| crystal | case | functional | length of the shortest indium–chlorine bond [angstrom] | maximum In–Cl bond length [angstrom] | d(In–Ni_surf) [angstrom] | vertical position with respect to the top non-H surface atom prior to adsorption [angstrom] |
|---|---|---|---|---|---|---|
| clean NiAl(110) surface | In atom (bonded to 3 Cl, and to Ni of the surface) of intact adsorbed InCl3, adsorbed at an areal density of 1.08/nm² | r²SCAN+rVV10 | 2.32 | 2.64 | 2.45 | 2.2 |